## AlTiTaO6 [P4_2nm, No. 102], (100) facet, 9.2 Å thick film
HSE results
CBM depth below vacuum: 4.78 eV

## KBH4 [P42/nmc], (100) surface, 7.0 Å film
HISS results
VBM depth below vacuum: 7.77 eV

## Y10Sn3As3 [P-62m, No. 189], neutral H at an interstitial site, supercell size: 32 atoms
HISS results
DOS near EF (about ±0.4 eV): 0.512 states/eV per atom

## AuCoO2 [R-3m, No. 166], (11-20) facet, 7.2 Å thick film
HSE results
CBM depth below vacuum: 4.20 eV

## Ba2Au4GaGe3 [P-4m2], neutral Ba vacancy, 30-atom cell, from the pure elements
r2SCAN+SOC results
remark: doubtful: it includes the strain energy of another functional's geometry
formation energy: 3.93 eV

## Y2RuIn3 [P63/mmc]
HSE results
DOS near EF (about ±0.4 eV): 0.412 states/eV per atom

## LiScSi2O6 [C2/c], (001) surface, 10.1 Å film
HISS results
VBM depth below vacuum: 7.60 eV

## Co5Pt2 [C2/m, No. 12]
GGA-PBEsol results
speed of sound (longitudinal, polycrystalline): 5.342 km s⁻¹
polycrystalline transverse sound velocity: 2.788 km s⁻¹
ΘD (elastic): 406.7 K

## Hf3ZrPd2 [P4mm, No. 99], neutral Zr antisite on the Hf site (next to 9 Hf and 5 Pd), supercell size: 24 atoms
AM05 results
DOS near EF (about ±0.4 eV): 0.691 states/eV per atom

## NiCu2Al4 [I4/mmm, No. 139], neutral Al antisite on the Ni site, 28-atom supercell, referenced to the pure elements
PET-OMat-S (machine-learned potential) results
formation energy: 2.23 eV

## IrSiTe [P2_1/c, No. 14], (010) facet, 6.3 Å thick film
HSEsol results
calculated energy band gap: 0.43 eV

## Co5Pd3 [I4/mmm], Ni substituting for Co (next to 8 Co and 4 Pd), 5% Ni
r²SCAN results
remark: doubtful: differences from other cells or methods may come from unequal k-meshes, smearings or other settings
total spin moment per cell: 42.32 μ_B

## half-Heusler TaIrGe, (110) facet, 10.5 Å thick film
r2SCAN+D3(BJ) results
surface energy σ: 2.95 J m-2

## ScHf2Zr3N6 [C2/m, No. 12]
PET-OMAD-S (machine-learned potential) results
mean atomic volume: 11.5 Å3/atom

## ZnCd3Se4 [Amm2, No. 38]
r²SCAN results
mean atomic volume: 28.7 Å3/atom

## LuCd, (110) film, about 13 Å thick, with Pd for the outermost Cd
r²SCAN results
calculated energy band gap: 0.00 eV